Computed values

## bare Ti(0001), surface Ti atom (bonded to 9 Ti, and to 2 Cl and W of the adsorbate; 0.3 Å above the adsorbate-free surface's top heavy atom; one of 2 alike) beside the adsorbed product of the step WCl5 → WCl4* + Cl*, coverage 0.84 per nm²
r2SCAN ΔSCF on r2SCAN+rVV10 geometries results
remark: its lab check passed, but had no case like this; the product may have lower forms
core-level Ti 2p3/2 binding energy (from the Fermi level, calibrated to one measured line): 453.81 eV
core-level Ti 2p3/2 binding-energy shift (relative to the substrate's own line): 0.09 eV
initial-state part of the Ti 2p3/2 shift (relative to the substrate's own line): 0.34 eV
final-state (screening) part of the Ti 2p3/2 shift (relative to the substrate's own line): -0.25 eV